Computed values

DD-r2SCAN run on wurtzite GaN, Mn–Cd defect pair (MnGa–CdGa), global-minimum configuration found for each charge state (remark: not checked against measurements) finished: lowest principal value of the force dipole tensor at defect charge q = -1, Fermi level at the top of the valence band (positive when it dilates the crystal) = 9.3 eV, second-largest principal value of the elastic dipole tensor P_ij at q = -1 with the Fermi level at the valence band edge (positive sign for expansion) = 14.4 eV, maximum principal elastic dipole, charge -1, E_F − E_VBM = 0 (positive for expansion) = 14.9 eV
binary-encounter-Bethe (BEB) theory on G0W0 levels//ωB97X-D3(BJ) run on gaseous Zr(OtBu)2, name: bis(tert-butoxo)zirconium (remark: not checked against measurements; spin-contaminated) finished: total electron ionization cross section at 8 eV = 1.42 Å², total electron ionization cross section at 10 eV = 2.48 Å², total electron ionization cross section at 12 eV = 3.78 Å², total electron ionization cross section at 15 eV = 6.96 Å², total electron ionization cross section at 20 eV = 14.0 Å², total electron ionization cross section at 30 eV = 23.8 Å²
harmonic transition-state theory on RPBE//rev-vdW-DF2 run on dissociation of adsorbed CH3CH2OH to adsorbed CH3CH2O and H on Ru(0001) with 2.5 preadsorbed acetylacetonate ligands per nm², 1.59 nm² cell, acac: acetylacetonate (remark: an adsorbed state may be short-lived; the barrier may be too high, as the path starts above the reactants' lowest state) finished: log10 of the reverse rate constant in s⁻¹ at 300 °C, per site at unit coverages = 3.4
harmonic transition-state theory on optB88-vdW//rev-vdW-DF2 run on reaction CH3NH2* → CH3* + NH2* on Al-terminated D0₂₃-ZrAl3(110) (remark: the same calculation in rev-vdW-DF2 missed its lab check on barriers) finished: log10 k_fwd (s⁻¹) at 200 °C = -2.3, log10 k_fwd (s⁻¹) at 300 °C = 0.6, log10 k_fwd (s⁻¹) at 400 °C = 2.7, log10 of the reverse rate constant in s⁻¹ at 300 °C, per site at unit coverages = -11.5, log10 of the probability of reaction per surface impingement from the gas at 300 °C = -6.5